Calculated properties

| Compound | Symmetry | System | Theory | Result |
|---|---|---|---|---|
| InPdCoHf | F-43m, #216 | - | TM | electronic density of states near the Fermi level (within about 0.4 eV) 0.509 states/eV per atom; maximum local spin moment 1.390 Bohr magnetons |
| RuLiO3 | R3c, #161 | - | MACE-MPA-0 (machine-learned potential) | Voigt–Reuss–Hill shear modulus 67.24 GPa; Young's modulus E in the Hill approximation 174.6 GPa; single-crystal elastic constant C11 244.8 GPa; single-crystal elastic constant C12 90.05 GPa; single-crystal elastic constant C13 109.9 GPa; single-crystal elastic constant C33 191.1 GPa |
| (010) WMg3O6 surface | P21/c, #14 | slab thickness = 10.6 Å | N12-SX | electron affinity 2.2 eV |
| (010) CoZrGe surface | Pnma, #62 | slab thickness = 9.7 Å | r2SCAN+rVV10 | electronic density of states near the Fermi level (within about 0.2 eV) 0.791 states/eV per atom |